Calculated properties

Q: What does HSE06+SOC give for the In0.3125Ga0.6875As0.375P0.625/AlGaAs (6.25% Al) heterojunction, (001) orientation, at the in-plane lattice constant of GaAs?
A: The electron barrier from the first layer into the second is -0.024 eV, the hole barrier from the first layer into the second is -0.205 eV, the calculated first layer's gap is 1.603 eV and the calculated second layer's gap is 1.373 eV.

Q: What does r2SCAN+rVV10 with HSE06 band edges give for the I-42d MgGeP2(100)/P63/mmc MgMoN2(10-10) heterojunction?
A: The valence offset (film less substrate) is -1.05 eV and the conduction offset (film less substrate) is -0.24 eV.

Task: estimate the a dielectric-dependent hybrid+SOC result for the YInO3/BaTiO3 heterojunction, (001) orientation, at the in-plane lattice constant of La0.5Y0.5Al0.25In0.75O3.
Answer: hole barrier from the first layer into the second 0.053 eV, calculated first layer's gap 4.828 eV and calculated second layer's gap 3.197 eV

Task: estimate the r2SCAN+rVV10 result for Pm-3m SmRh(111) on R-3m Sb2Te2Se(0001) (remark: this method failed a lab check: work of separation).
Answer: work of separation 1.74 J/m²

Task: estimate the r2SCAN+rVV10 result for a Pm-3m LuMg(100)/P-3m1 Ta2C(0001) stack.
Answer: work of separation 3.20 J/m², shortest distance across 2.91 Å and contact potential -1.82 eV

Q: What does r2SCAN+rVV10 give for an I4/mmm In(101)/P63/mmc AgCoO2(0001) stack?
A: The shortest distance across is 2.14 Å and the interface dipole is 0.02 eV.

Task: estimate the r2SCAN+rVV10 result for a Cmc21 Si2N2O(110)/P63/mmc Ru(0001) stack (remark: this method missed its lab check).
Answer: static permittivity of the film along the normal 5.93

Task: estimate the r²SCAN result for a film of Er3Si5 on Si(110), with Au segregation.
Answer: interface energy 0.22 J/m²

Q: What does r2SCAN+rVV10 give for P63/mmc BN(0001) on I4/mmm Ba2HfS4(101)?
A: The work of separation is 0.37 J/m², the shortest distance across is 2.99 Å and the interface dipole is 0.04 eV.

Q: What does a dielectric-dependent hybrid+SOC give for the BaZr0.75Hf0.25O3/Ba0.5Pb0.5ZrO3 heterojunction, (001) orientation, at the in-plane lattice constant of Ba0.5Pb0.5SnO3?
A: The hole barrier from the first layer into the second is -0.943 eV, the calculated first layer's gap is 5.380 eV and the calculated second layer's gap is 4.218 eV.

Q: What does r2SCAN+rVV10 give for a Pnma Ni2Si(100)/Fm-3m Rb2SnCl6(100) stack (remark: this method failed a lab check: work of separation)?
A: The work of separation is 0.45 J/m².

Q: What does r2SCAN+rVV10 give for a R-3m RbSmSe2(0001)/Fm-3m SrF2(111) stack?
A: The work of separation is 0.21 J/m², the shortest distance across is 3.11 Å and the interface dipole is -0.27 eV.

Task: estimate the HSE06+SOC result for the Zn0.25Cd0.75S0.5Se0.5/CdS heterojunction, (001) orientation, at the in-plane lattice constant of InP.
Answer: electron barrier from the first layer into the second -0.086 eV, hole barrier from the first layer into the second 0.332 eV, calculated first layer's gap 1.846 eV and calculated second layer's gap 2.092 eV

Task: estimate the a dielectric-dependent hybrid+SOC result for β-Al0.25Ga1.75O3/β-AlIn0.25Ga0.75O3 on β-AlIn0.25Ga0.75O3(001).
Answer: electron barrier from the first layer into the second 0.313 eV, calculated first layer's gap 5.295 eV and calculated second layer's gap 5.753 eV

Q: What does r²SCAN give for Ca5Sb3 on SiGe(110)?
A: The interface energy is 0.49 J/m².

Task: estimate the dielectric-dependent PBE0 result for an amorphous Si0.6Ca0.4O1.16N0.29/SiGe gate stack (remark: a learned potential made the glass; this method failed its lab check).
Answer: calculated insulator gap 6.384 eV

Q: What does r2SCAN+rVV10 give for single-layer Bi2Se3/MoSi2(110) (remark: the sheet didn't stay whole)?
A: The unrelaxed work of separation is 0.978 J/m², the spacing is 2.568 Å, the work function of the contact is 4.200 eV and the change of vacuum level on adding the sheet is 0.502 eV.

Task: estimate the r²SCAN result for a film of HfPt3 on InP(100).
Answer: interface energy 1.11 J/m²

Task: estimate the r2SCAN+rVV10 result for a Fm-3m CaSe(100)/P63/mmc InGaO3(11-20) stack.
Answer: work of separation 1.73 J/m², shortest distance across 2.30 Å and interface dipole -0.32 eV

Task: estimate the r2SCAN+rVV10 result for BL CrPSe3 (remark: this method failed a lab check: work of separation).
Answer: work of separation 0.308 J/m²

Q: What does r2SCAN+rVV10 give for W(110) in contact with TaC(001) (rock salt structure)?
A: The work of separation is 3.99 J/m², the work of adhesion (at most twice the metal's surface energy) is 3.99 J/m², the contact angle is 89 degrees and the spacing is 1.51 Å.

Q: What does r2SCAN+rVV10 give for a Fm-3m Na2Se(111)/Fm-3m PbS(111) stack?
A: The work of separation is 0.57 J/m², the shortest distance across is 2.77 Å and the interface dipole is -0.66 eV.

Q: What does r2SCAN+rVV10 give for single-layer WS2/NiTe2?
A: The unrelaxed work of separation is 0.299 J/m², the spacing is 3.487 Å, the work function of the contact is 4.665 eV and the change of vacuum level on adding the sheet is 0.011 eV.

Task: estimate the r2SCAN+rVV10 with HSE06 band edges result for the F-43m ScPdSb(110)/P42/mnm MgF2(110) heterojunction.
Answer: valence offset (film less substrate) 7.29 eV and conduction offset (film less substrate) -1.95 eV

Task: estimate the r2SCAN+rVV10 result for an I4/mcm Ir3Si(001)/Fm-3m NaI(100) stack (remark: this method failed a lab check: work of separation).
Answer: work of separation 0.79 J/m²

Task: estimate the r2SCAN+rVV10 with HSE06 band edges result for P-62m TaN(10-10) on C2/m Sb2AsS2(20-1) (remark: this method failed a lab check: a barrier's change between two metals on one substrate).
Answer: electron barrier 0.47 eV and hole barrier 0.14 eV

Task: estimate the r2SCAN+rVV10 with HSE06 band edges result for the Ibam Ba2ZnBi2(010)/4H SiC(11-20) heterojunction.
Answer: valence offset (film less substrate) 1.96 eV and conduction offset (film less substrate) -1.15 eV

Task: estimate the r2SCAN+rVV10 result for a P213 CoSi(110)/Fd-3m Lu2Sn2O7(110) stack (remark: this method failed a lab check: work of separation).
Answer: work of separation 1.44 J/m²

Task: estimate the r2SCAN+rVV10 result for a P63/mmc Ta3AlC2(0001)/P-6m2 TaN(10-11) stack.
Answer: work of separation 4.98 J/m², shortest distance across 2.42 Å and contact potential 0.75 eV

Task: estimate the r2SCAN with HSE06 band edges result for a film of Zr3Co on ZnO(000-1) (remark: this method failed its lab check).
Answer: electron barrier -0.07 eV and hole barrier 2.57 eV

Task: estimate the r2SCAN with HSE06 band edges result for Ti5Te4 on F-terminated diamond(110) (remark: this method failed its lab check).
Answer: electron barrier 0.51 eV and hole barrier 4.79 eV

Task: estimate the r²SCAN result for K on CdS(10-10).
Answer: interface energy -1.88 J/m²